Computed values

## MnCeCsO3 (#63)
r2SCAN+U results
theoretical smallest direct band-gap energy Eg,dir: 1.07 eV

## In5P3S3 (#8)
hybrid DFT (HSE06) results
theoretical smallest direct band-gap energy Eg,dir: 1.81 eV
theoretical band gap with SOC: 1.81 eV

## AlLa3S6 (#36)
hybrid DFT (HSE06) results
theoretical smallest direct band-gap energy Eg,dir: 3.09 eV
theoretical band gap with SOC: 3.08 eV

## NiMgGe2O6 (#15)
r2SCAN+U results
theoretical smallest direct band-gap energy Eg,dir: 3.03 eV

## Al5La3O12 garnet
hybrid DFT (HSE06) results
theoretical smallest direct band-gap energy Eg,dir: 5.24 eV
density: 5.21 g/cm^3
energy relative to competing phases: 55 meV/atom

## Zr2PbCaO6 (#1)
r2SCANh results
theoretical smallest direct band-gap energy Eg,dir: 4.63 eV
density: 6.36 g/cm^3
energy relative to competing phases: 45 meV/atom

## AgSrAs (#194)
hybrid DFT (HSE06) results
theoretical smallest direct band-gap energy Eg,dir: 0.36 eV

## ZnBe2Te3 (Imm2)
hybrid DFT (HSE06) results
theoretical smallest direct band-gap energy Eg,dir: 2.94 eV